Calculated properties

r²SCAN run on InP, antisite phosphorus on the indium sublattice paired with antisite phosphorus on the indium sublattice, charge +2, Cs symmetry, local vibrational mode: the 3rd highest of 12 found about its light atoms (remark: the defect has a further local mode, which wasn't calculated; further local modes may be missing; may depend on the cell's size and k-points) finished: tilt of the vibration direction away from a ⟨100⟩ axis for the defect P with the shorter separation from its nearest P = 16 deg